First-principles data

Compound & Space group & Functional & α$_c$ (300 K, MLIP) [×10⁻⁶ K⁻¹] \\
\hline
MnNi3 & Pm-3m & a learned potential, quasi-harmonic to first order, on a structure that the potential relaxed and DFT didn't & 12.0 \\